Simulation summary

Crystal & Symmetry & Theory & Density of states within about 0.4 eV of the Fermi energy [states/eV per atom] & Spin polarisation in the vicinity of the Fermi level [%] & Maximum local spin moment [μB] \\
\hline
Nb2MoVS8 & Pmm2 & rVV10 & 0.490 & -14.19 & 1.012 \\